Computed values

MnTa2F12 (space group #148); optB86b-vdW (remark: the magnetic order is undecided); largest local moment: 4.20 Bohr magnetons; Js: 0.27 T; min(E_non-FM) − EFM: -1 meV per magnetic atom
W9Ru2PtC8 (space group #187); r²SCAN, for its lowest face; surface energy: 1.89 J m⁻²; work function: 4.78 eV
Ge2O3 (space group #148), nitrogen at the oxygen position; r²SCAN+rVV10, against HSE06's band edges; acceptor CTL w.r.t. VBM: 1.19 eV; energy depth of the deepest N-related level: 1.19 eV
Sr3TeS2 (001) (space group #71); r²SCAN+rVV10; ionisation energy: 4.24 eV
Zr2Nb3AlGeSi2 (space group P41); DFT-r2SCAN; volume: 17.3 Å³ per atom
Fe2PdAu (space group P4mm); DFT-r2SCAN; largest local moment: 3.14 Bohr magnetons; Js: 1.29 T; modulus of the electron spin polarization P(EF): 67 %; min(E_non-FM) − EFM: 9.8 meV per magnetic atom
Mn4N3 (space group #139); DFT-r2SCAN; largest local moment: 3.33 Bohr magnetons; Js: 0.13 T; modulus of the electron spin polarization P(EF): 47 %; min(E_non-FM) − EFM: -198 meV per magnetic atom
LaRh2P2 (space group #129); DFT-r2SCAN; magnetic moment: 0.00 μ_B/atom
Nb3Mo2In2B5 (space group Cmcm); r²SCAN+rVV10; crystal density: 7.86 g/cm³; formation energy ΔEcp relative to the most competing phases: 27 meV per atom; cohesive energy Ec: 6.35 eV atom⁻¹; DOS(EF): 0.34 per eV per atom
CsZnAmSe2S (space group #63); DFT-r2SCAN; crystal density: 5.81 g/cm³; formation energy ΔEcp relative to the most competing phases: -1 meV per atom; cohesive energy Ec: 3.59 eV atom⁻¹
Ag2Nb3O7F3 (space group P21), (100) surface; HSE06, with the vacuum from r²SCAN; HSE06-calculated ionization energy (IE): 9.28 eV; depth of the HSE06 conduction band minimum below the vacuum level: 6.16 eV
AlTaO4 (space group Pbcn), (010) surface; DFT-r2SCAN; specific surface energy: 1.41 J m⁻²
CsK3Si2As4 (001) (space group #12); r²SCAN+rVV10 (remark: about 0.9 eV more on a face of like energy); depth of the valence band maximum below the vacuum level in semilocal DFT: 1.66 eV; semilocal electron affinity χ = E_vac − EC: 0.36 eV
In4Nb7Mo5O24 (space group #6); DFT-r2SCAN; compression modulus: 81 GPa
BaZnIn6 (space group #123); DFT-r2SCAN; crystal density: 6.69 g/cm³; formation energy ΔEcp relative to the most competing phases: 7 meV per atom; cohesive energy Ec: 2.56 eV atom⁻¹; DOS(EF): 0.28 per eV per atom
Sc4Zr2Cu8Be12Zn3 (space group #139); DFT (LDA); shear modulus of elasticity: 90 GPa; Young's modulus of elasticity: 220 GPa
Ba4GeSe2 (space group #122); DFT-r2SCAN; magnetic moment: 0.00 μ_B/atom
CsTlTe2 (space group #140); r²SCAN+rVV10; formation enthalpy: -0.70 eV atom⁻¹
SrAg2GeS4 (space group I-42m); DFT-r2SCAN; formation enthalpy: -0.88 eV atom⁻¹
Sc6Pd6CuAl16 (space group Immm); DFT-r2SCAN; formation enthalpy: -0.72 eV atom⁻¹
Fe5Al4 (space group #139); DFT-r2SCAN; volume: 12.9 Å³ per atom
IrB (space group #187); DFT-r2SCAN; crystal density: 15.67 g/cm³; formation energy ΔEcp relative to the most competing phases: 44 meV per atom; cohesive energy Ec: 6.84 eV atom⁻¹; DOS(EF): 0.41 per eV per atom
TlInS2 (space group #166), neutral indium vacancy, In-rich growth conditions; DFT-r2SCAN; E_form: 4.24 eV
Ni25RhPd5AuGe30BAs (001) (space group #6), treated as non-magnetic; DFT-r2SCAN; specific surface energy: 1.29 J m⁻²